{"formula": "rearranged form of α-cristobalite SiO2(101) with NH2", "case": "recoil ejection of Si(NH2) from the surface, kick along the outward normal to the group Si(NH2) as a whole, which has 3 Si-O bonds to the surface and whose Si lies 2.35 Å below the highest atom, 1.63 nm² cell at 0 K", "xc": "HSE06 on r2SCAN geometries", "remark": "not checked against measurements", "neutral Si(NH2) removal energy at frozen geometry [eV]": 15.67}
{"formula": "rutile (TiO2)", "case": "Fe_Ti center, total spin moment of 3 μB in the +1 charge state and 4 μB in the 0 charge state", "xc": "r2SCAN", "remark": "one charge is never the lowest (negative U); the spin is unsure; depends on the cell's size; the host also self-traps holes; from an extrapolated curve; such barriers missed their lab check, and real ones can be far lower", "Eb (Marcus), hole capture, q = 0 [eV]": 0.08}
{"formula": "rhombohedral lanthanum aluminum oxide", "case": "Bi incorporated on the Al sublattice", "xc": "DD-RSH-CAM", "nearest-neighbour Bi–O distance, charge state +2 [Å]": 2.00, "Bi off-site displacement, q = +2 [Å]": 0.00, "nearest-neighbour Bi–O distance, charge state 0 [Å]": 2.18, "Bi off-site displacement, q = 0 [Å]": 0.01}
{"formula": "monoclinic HfO2", "sg": "P2_1/c, #14", "case": "(Si_Hf + Sn_Hf) complex, spin-1/2 center with charge +1 and roughly C1 symmetry", "xc": "PBEsol on HSE06 geometries", "sum of Hf atomic spin populations [electrons]": -0.01, "sum of O atomic spin populations [electrons]": 1.01, "sum of Si atomic spin populations [electrons]": 0.00, "sum of Sn atomic spin populations [electrons]": 0.00}
{"formula": "sphalerite-type AlN with Ga and Gd occupying 12.5% and 12.5% of the cation sublattice, respectively", "case": "0 GPa, Al36Ga6Gd6N48 quasirandom supercell, single configuration", "xc": "r2SCAN+rVV10", "remark": "not checked against measurements", "unit-cell parameter a [Å]": 4.496}
{"formula": "bare Mo(110) surface", "case": "gain peak (mostly the symmetric C-H stretch of CH3 bonded to C) in the infrared difference spectrum (after less before, reacting groups only, field normal to the surface, 20 cm-1 line width) of the step SiH3(NiPr2) → SiH3* + NiPr2*, cell covering 1.1 square nanometres", "xc": "r2SCAN+rVV10", "remark": "not checked against measurements; the product may have lower forms", "increase in infrared intensity per cell (equivalent single line of the same height) [km/mol]": 9.5}
{"formula": "β-phase Si3N4 (0001) surface functionalized with NH2 at 6.0 groups/nm² and NH at 6.0 groups/nm²", "case": "etch step (*N)2SnF2 + HF(g) → (*N)SnF3···*NH (HF adding across the Sn-N back bond; once the site has reacted with 1 HF; Sn in place of the reacting Si atom; the site also has a dative bond to *NH2), computational cell spanning 1.50 nm² in the surface plane", "xc": "RPBE//r2SCAN+rVV10", "remark": "r2SCAN+rVV10 missed its lab check on barriers", "intrinsic activation barrier (referenced to the adsorbed reactants) [eV]": 0.55, "E(TS) − E(separated reactants) [eV]": 0.10, "energy barrier for the reverse reaction [eV]": 0.29}
{"formula": "α-Al2O3", "sg": "R-3c", "case": "Ga on Al's site next to Mg on Al's site, charge 0, spin 1/2, about C1 symmetry, nucleus: O with 3 Al at 1.86 to 1.95 Å and 1 Ga at 2.08 Å, 2.54 Å from the atom with the most spin", "xc": "HSE06", "integrated p spin density inside the atomic PAW sphere [electrons]": 0.045}